DFT results

* a 4-atom Al cluster on bare TiN(100), lowest flat-lying form: r2SCAN+rVV10 shortest Al-Al distance in the cluster 2.85 Å, min. distance to a surface nitrogen atom 1.96 Å, Bader net charge on the supported cluster (positive = electron-deficient) 1.42 e, sum of the Hirshfeld spin moments of the cluster atoms 0.0 μB, E$_{adh}$, frozen free-cluster reference (positive = bound) 7.78 eV
* 3-atom Al cluster on Ru(0001), with a full layer of H in fcc hollows, lowest flat-lying form: r2SCAN+rVV10 shortest Al-Al distance in the cluster 2.58 Å, min. distance to a surface hydrogen atom 1.99 Å, sum of the Hirshfeld spin moments of the cluster atoms 0.0 μB, E$_{adh}$, frozen free-cluster reference (positive = bound) 7.07 eV